Simulation summary

Calculations on a neutral Zn vacancy (site 2 of 2) in MgRh4Zn3 (R-3m) (32-atom cell) with HSE06 hybrid DFT yield a D(E) averaged from about 0.4 eV below to about 0.4 eV above EF of 0.436 states/eV per atom.

With HSE06 hybrid DFT, we obtain for the Bi_Ga defect in L12 GaFe3 (#221) (1 in every 8 substituted) a D(E) averaged from about 0.4 eV below to about 0.4 eV above EF of 0.418 states/eV per atom, a DOS spin polarization near EF of -36.73 %, a cell spin magnetic moment of 68.35 Bohr magnetons and a maximum local spin moment of 3.069 Bohr magnetons.

Calculations on Hf3Se4 (#12) with PET-OMat-S (machine-learned potential) yield a softest optical mode frequency at q = 0 (negative if unstable) of 73.40 cm^-1.

Calculations on the (0 0 1) face of In2PdSr2 (#12) (11.0 Å thick) with DFT (PBEsol) yield a workfunction of 3.15 eV.

Calculations on the (10-10) face of AlGeO3 (#162) (4.2 Å thick) with r2SCAN meta-GGA yield a conduction band minimum below the vacuum level of 3.33 eV.

With DFT (PBEsol), we obtain for Ga3TlS4 (#97) (remark: doubtful: the cell and its end members may not have kept one structure) a ΔE_mix vs. I4/mcm TlS and I4/mcm GaS of -118.8 meV/atom.

Calculations on AgCuB2C8N8 (#216) with DFT (PBEsol) yield an aggregate compressional wave velocity VP of 5.703 km/s, a vt (polycrystal) of 1.697 km/s and a θD from the mean sound velocity of 224.4 K.

Calculations on Ba4BO7 (#1) (far configuration) with optB86b-vdW yield a cell spin magnetic moment of 1.928 Bohr magnetons and a maximum local spin moment of 0.128 Bohr magnetons.

With r2SCAN meta-GGA, we obtain for Pb2UCoO6 (Fm-3m) a formation enthalpy of -1.97 eV per atom.

With PBE0-1/3, we obtain for the neutral Va_Te defect (site 1 of 6) in ZnHgTe2 (#1) (24 atoms per supercell) a calculated largest eigenvalue gap in the neighborhood of the Fermi level of 2.395 eV and a calculated energy separation between the highest filled and lowest empty states of 2.395 eV.

With HSE06 hybrid DFT, we obtain for Mg2HgCdSSe3 (#8) a ΔE_mix vs. P3m1 Cd2Mg2SSe3 and P3m1 Hg2Mg2SSe3 of 0.897 meV/atom.

Calculations on a neutral F vacancy (site 1 of 3) in a sheet of Ge2SnF8 (33-atom cell) with HSE06 hybrid DFT (remark: doubtful) yield a valence band maximum below the vacuum level of 6.45 eV.

With DD-r2SCANH, we obtain for Na substituting for Sr in scheelite-type SrMoO4 (I41/a) (1 in 8) (remark: doubtful: a hybrid seldom loses a moment, so this one has probably kept a false state from its start) a calculated largest eigenvalue gap in the neighborhood of the Fermi level of 5.742 eV, a calculated energy separation between the highest filled and lowest empty states of 0.000 eV, a cell spin magnetic moment of 0.000 Bohr magnetons and a maximum local spin moment of 0.000 Bohr magnetons.

Calculations on the (1 1 0) face of Al4RhRu3 (#123) (10.5 Å thick) with DFT (PBEsol) yield a workfunction of 4.82 eV.

Calculations on Al4Ni5Zr (#123) with r2SCAN meta-GGA yield a D(E) averaged from about 0.2 eV below to about 0.2 eV above EF of 0.585 states/eV per atom.

Calculations on Sc3Au2CuZn3 (P-62m) with vdW-DF (remark: doubtful: it includes the strain energy of another functional's geometry) yield a formation enthalpy of -0.55 eV per atom.

Calculations on the (0001) face of AlCu2Ni3 (#164) (6.2 Å thick) with BEEF-vdW (remark: doubtful: it includes the strain energy of another functional's geometry) yield a specific surface energy of 1.89 J/m^2.

Calculations on NiPt2Fe3 (#12) with EAM (force field) yield a volume per atom of 12.0 Å3/atom.

Calculations on LiAuH2 (R-3m) with HSE12 yield a calculated E_gap of 1.24 eV.

Calculations on K4Tl3CsS4 (#6) with r2SCAN meta-GGA yield a calculated E_gap of 1.92 eV.

With PET-OMat-S (machine-learned potential), we obtain for the (1 0 0) face of SnIr2U2 (#127) (3.8 Å thick) a specific surface energy of 1.52 J/m^2.

With DFT-LDA, we obtain for the Te_As defect (4-fold site) in Cu4AgCa2As3 (#21) (1 in every 9 substituted) a D(E) averaged from about 0.4 eV below to about 0.4 eV above EF of 0.301 states/eV per atom.

With DFT-LDA, we obtain for the (11-20) face of SnGe3S2Se2 (#160) (5.9 Å thick) a conduction band minimum below the vacuum level of 4.18 eV.

Calculations on the (0 1 0) face of Mn2La2CGe2 (#12) (6.1 Å thick) with HISS yield a calculated E_gap of 0.00 eV.